CoAg3Zn4 (110) surface (space group P4/mmm, #123), thickness t = 10.1 Å; MACE-MPA-0 (machine-learned potential); surface energy 1.0 J m⁻²
WCrB2 (110) surface (space group I4_1md, #109), thickness t = 5.3 Å; HISS (remark: doubtful: it includes the strain energy of another functional's geometry); surface energy 3.1 J m⁻²
ZnVO3 (001) surface (space group P-1, #2), thickness t = 19.9 Å; hybrid DFT (HSE06); surface energy 0.5 J m⁻²
Y2ZnIn (110) surface (space group P4/mmm, #123), thickness t = 10.1 Å; r2SCAN+SOC; surface energy 1.1 J m⁻²
MgCuP (11-20) surface (space group P6_3mc, #186), thickness t = 7.9 Å; DFT-LDA (remark: doubtful: it includes the strain energy of another functional's geometry); surface energy 1.1 J m⁻²
Y2Rh2Zn (010) surface (space group Immm, #71), thickness t = 5.8 Å; hybrid DFT (HSE06) (remark: doubtful: it includes the strain energy of another functional's geometry); surface energy 1.4 J m⁻²
Rb4KI5 (space group I4/mmm), (110) surface, 14.5 Å film; N12 (remark: doubtful: it includes the strain energy of another functional's geometry); surface energy 0.0 J m⁻²
Ba4Sr3Ca2 (space group C2/m), (010) surface, 10.0 Å film; optB88-vdW (remark: doubtful: it includes the strain energy of another functional's geometry); surface energy 0.4 J m⁻²
Ti2Pt2Pd (100) surface (space group P4/mbm, #127), thickness t = 7.3 Å; MACE-MPA-0 (machine-learned potential); surface energy 2.0 J m⁻²
Y3AgZn2 (110) surface (space group P4/mmm, #123), thickness t = 7.5 Å; DFT (r2SCAN); surface energy 1.2 J m⁻²
Ti2Pt2In (space group P4/mbm), (100) surface, 11.0 Å film; vdW-DF-C09 (remark: doubtful: it includes the strain energy of another functional's geometry); surface energy 2.4 J m⁻²
YbPb (101) surface (space group P4/mmm, #123), thickness t = 13.8 Å; PET-OMat-S (machine-learned potential); surface energy 0.6 J m⁻²
PtGeTe (space group Pca21), (100) surface, 12.5 Å film; DFT (PBEsol); surface energy 1.0 J m⁻²
LaYPdCu (110) surface (space group F-43m, #216), thickness t = 5.0 Å; optPBE-vdW (remark: doubtful: it includes the strain energy of another functional's geometry); surface energy 0.9 J m⁻²
Au4Si (space group C2221), (110) surface, 14.0 Å film; DFT-LDA (remark: doubtful: it includes the strain energy of another functional's geometry); surface energy 1.3 J m⁻²
Au8Ag3Ga2 (110) surface (space group Cmmm, #65), thickness t = 7.0 Å; hybrid DFT (HSE06) (remark: doubtful: it includes the strain energy of another functional's geometry); surface energy 0.7 J m⁻²